DFT results

PBEsol predicts that CaFeN3 (Cmcm) has a formation energy of -0.5 eV per atom.